First-principles data

compound; case; functional; remark; result
loss of one Cl atom from adsorbed RhCl(CO) to the Rh(100) surface, leaving Rh(CO)* and Cl*; -; harmonic transition-state theory on r2SCAN+rVV10//rev-vdW-DF2; the same calculation in rev-vdW-DF2 missed its lab check on barriers; "log10 kf(200 °C) in s⁻¹ 11.0; log10 kf(300 °C) in s⁻¹ 11.2; log10 kf(400 °C) in s⁻¹ 11.3; log10 of the reverse rate coefficient in s⁻¹ per surface site at 300 °C, for unit coverages of the reacting species 10.4"
the reaction Al(CH3)3* → Al(CH3)2* + CH3* on Ru(0001) precovered with 2.5 acac per nm²; 1.59 nm² cell, acac: acetylacetonate; harmonic transition-state theory on RPBE//rev-vdW-DF2; "an adsorbed state may be short-lived; the barrier may be too low, as DFT didn't follow the whole path; the saddle is mainly another motion than the bond's breaking; may be too fast, as any rise to the separated fragments isn't counted"; "log10 kf(200 °C) in s⁻¹ 7.1; log10 kf(300 °C) in s⁻¹ 8.0; log10 kf(400 °C) in s⁻¹ 8.6"
reaction cyclo[CH2CH2CH2CHCHCH]* → chd* + H* on Si-terminated hexagonal MoSi2(10-11); chd: 1,3-cyclohexadiene; harmonic transition-state theory on r2SCAN+rVV10//rev-vdW-DF2; the same calculation in rev-vdW-DF2 missed its lab check on barriers; "log10 kf(200 °C) in s⁻¹ 4.2; log10 kf(300 °C) in s⁻¹ 5.6; log10 kf(400 °C) in s⁻¹ 6.5; log10 of the reverse rate coefficient in s⁻¹ per surface site at 300 °C, for unit coverages of the reacting species 2.6"
the reaction Ni(CH2CHCH2)(Cp)* → Ni(CH2CHCH2)* + (Cp)* on Ni-terminated δ-Ni2Si(100) (axes b < a < c) precovered with 5.7 CH3 per nm²; 1.05 nm² cell; harmonic transition-state theory on RPBE//rev-vdW-DF2; "the layer rearranges into a higher form than its reference, and a lower one may exist; no saddle, and the path may rise further; may be too fast, as any rise to the separated fragments isn't counted; the reactant is unbound in this method, so this means little"; "log10 kf(200 °C) in s⁻¹ 0.4; log10 kf(300 °C) in s⁻¹ 2.5; log10 kf(400 °C) in s⁻¹ 4.0"
elementary step Ti(cyclo[CCHCHCHCHCH])* → Ti* + cyclo[CCHCHCHCHCH]* over Ti5Si3(0001) with mixed Si/Ti termination; -; harmonic transition-state theory on RPBE//rev-vdW-DF2; "the program warned about an electronic state; no saddle, and the path may rise further"; "log10 kf(200 °C) in s⁻¹ 6.1; log10 kf(300 °C) in s⁻¹ 7.4; log10 kf(400 °C) in s⁻¹ 8.4; log10 of the reverse rate coefficient in s⁻¹ per surface site at 300 °C, for unit coverages of the reacting species 9.6"
dissociation of adsorbed RuCl2(CO)3 into RuCl(CO)3* and Cl* on the Ru/Si-terminated (110) surface of CsCl-type RuSi at a H precoverage of 10.3 nm⁻²; 0.97 nm² surface supercell; harmonic transition-state theory on rev-vdW-DF2; "this method missed its lab check on clean surfaces' barriers; may be too fast, as any rise to the separated fragments isn't counted"; "log10 kf(200 °C) in s⁻¹ 8.3; log10 kf(300 °C) in s⁻¹ 9.2; log10 kf(400 °C) in s⁻¹ 9.8; base-10 logarithm of the reaction probability per incident gas molecule at 300 °C, if not blocked by the layer 0.0"
the reaction HI* → H* + I* on Si-terminated MnP-type RhSi(011) (axes b < a < c) precovered with 8.8 I per nm²; 1.58 nm² cell; harmonic transition-state theory on optB88-vdW//rev-vdW-DF2; "the same calculation in rev-vdW-DF2 missed its lab check on clean surfaces' barriers; the barrier may be too high, as the path starts above the reactants' lowest state; the barrier may be too low, as DFT didn't follow the whole path"; "log10 kf(200 °C) in s⁻¹ 0.8; log10 kf(300 °C) in s⁻¹ 2.7; log10 kf(400 °C) in s⁻¹ 4.0; base-10 logarithm of the reaction probability per incident gas molecule at 300 °C, if not blocked by the layer -8.8"
loss of one H atom from adsorbed CH2C(O)CHCHCHCH to the Pt(111) surface, leaving CH2C(O)CHCHCHC* and H*; -; harmonic transition-state theory on RPBE//rev-vdW-DF2; -; "log10 kf(200 °C) in s⁻¹ 2.8; log10 kf(300 °C) in s⁻¹ 4.7; log10 kf(400 °C) in s⁻¹ 6.0; log10 of the reverse rate coefficient in s⁻¹ per surface site at 300 °C, for unit coverages of the reacting species 7.0"
SiH2I2* dissociation to SiHI2* + H* over F-precovered (15.4 nm⁻²), Si-terminated C54-TiSi2(111); 1.36 nm² surface supercell; harmonic transition-state theory on optB88-vdW//rev-vdW-DF2; "the same calculation in rev-vdW-DF2 missed its lab check on clean surfaces' barriers; the surface itself rearranges; the layer rearranges into a lower form than its reference; the layer has a lower arrangement that the search missed; counts from the reactant's rearranged layer; the top may be too high, as its layer is in a higher form than the reactant's; may include a further rebuilding of the surface"; "log10 kf(200 °C) in s⁻¹ -0.3; log10 kf(300 °C) in s⁻¹ 2.0; log10 kf(400 °C) in s⁻¹ 3.6"
reaction Al(hfac)Cl* → AlCl* + hfac* on Al/Cu-terminated θ-CuAl2(101); hfac: hexafluoroacetylacetonate; harmonic transition-state theory on rev-vdW-DF2; "this method missed its lab check on barriers; the saddle has no imaginary mode on a rigid slab"; "log10 kf(200 °C) in s⁻¹ -1.7; log10 kf(300 °C) in s⁻¹ 1.0; log10 kf(400 °C) in s⁻¹ 2.8"
the reaction cyclo[C(CH2CH3)(SiI)CHCHCHCH]* → (EtCp)* + SiI* on Ni/Si-terminated NiSi(010) (axes b < a < c); -; harmonic transition-state theory on r2SCAN+rVV10//rev-vdW-DF2; the same calculation in rev-vdW-DF2 missed its lab check on barriers; "log10 kf(200 °C) in s⁻¹ 0.1; log10 kf(300 °C) in s⁻¹ 2.7; log10 kf(400 °C) in s⁻¹ 4.4; log10 of the reverse rate coefficient in s⁻¹ per surface site at 300 °C, for unit coverages of the reacting species -1.0"
Langmuir–Hinshelwood step cyclo[CCH2CH2CCHCH2CHCH](a) + O(a) → cyclo[CCCH2CH2CCHCH2CH](a) + OH(a) over Ir(100); -; harmonic transition-state theory on r2SCAN+rVV10//rev-vdW-DF2; the same calculation in rev-vdW-DF2 missed its lab check on barriers; "log10 of the forward rate constant in s⁻¹ at 200 °C, per site at unit coverages 2.6; log10 of the forward rate constant in s⁻¹ at 300 °C, per site at unit coverages 4.5; log10 of the forward rate constant in s⁻¹ at 400 °C, per site at unit coverages 5.8; log10 of the reverse rate coefficient in s⁻¹ per surface site at 300 °C, for unit coverages of the reacting species 0.8"